We ran r2SCAN+rVV10 on 2H-MoSe2 [P6_3/mmc] and found that its mass per unit volume is 6.72 g/cm3, its decomposition energy ΔEd (compound minus competing phases) is 6 meV/atom and its atomisation energy per atom is 4.55 eV atom⁻¹. When it is measured, the density is 6.9806 g/cm³ (hexagonal, single crystal) and the cohesive energy is 4.55 eV per atom (heats of formation).
We ran r2SCAN+rVV10 on a (0001)-oriented surface of Ga2MgS4 [P-3m1] and found that its surface energy σ is 0.13 J/m2.
When a (3 1 1)-oriented surface of GaNi2Y4Ge4 [C2/m] (spin polarization neglected) is calculated with r²SCAN, the surface energy σ is 1.24 J/m2.
When Mo3Gd2O12 [C2/c] is calculated with r2SCAN+U, with HSE06's ε∞, the static relative permittivity is 12.0. When Mo3Gd2O12 (Pba2) is measured, the static permittivity is 10 (298 K, constant stress (free)).
When AlMg30CuO32 [P4/mmm] is calculated with HSE, the calculated electronic band gap is 3.57 eV.
When a (0001)-oriented surface of In2BAs3O12 [P6_3/m] is calculated with r²SCAN, the surface energy σ is 0.79 J/m2.
When a (0001)-oriented surface of rhombohedral Sn2K2O3 [R-3m] is calculated with r2SCAN+rVV10, the surface energy σ is 0.39 J/m2.
We ran r2SCAN+D4 on Y2SeCl2 [R-3m] and found that its shear modulus G is 11 GPa and its elastic modulus is 28 GPa.
When Tm2EuO4 [Pnma] is calculated with r²SCAN, the heat of formation is -3.73 eV atom⁻¹.
When ScNdO3 [Pnma] is calculated with r²SCAN, the heat of formation is -3.79 eV atom⁻¹.
We ran Boltzmann equation in r2SCAN, with Ta's mass set to 92.9 on hexagonal perovskite Ta4Ba5O15 (temperature: 300, mass of: Ta, mass: 92.9) and found that its directionally averaged κL at 300 K from the r2SCAN phonon BTE with one element's mass altered is 3.05 W m-1 K-1, its largest principal value of the r2SCAN BTE lattice thermal conductivity tensor at 300 K with the mass of one element artificially altered is 3.41 W m-1 K-1, its lowest directional κL at 300 K (r2SCAN, phonon BTE, mass of one element altered) is 2.32 W m-1 K-1, its lattice thermal conductivity anisotropy κ_max/κ_min at 300 K with one element's mass changed (BTE, r2SCAN) is 1.47, its isotopically pure average lattice thermal conductivity at 300 K (r2SCAN, BTE, one element's mass changed) is 3.05 W m-1 K-1 and its average frequency-normalised phonon broadening at 300 K from Boltzmann transport in r2SCAN with a modified mass for one element is 2.11 %.
We ran r2SCAN with independent particles and HSE06's gap, at long wavelengths on AlYGeO5 [Pbam] and found that its Δn(ω→0) in the IPA is 0.022.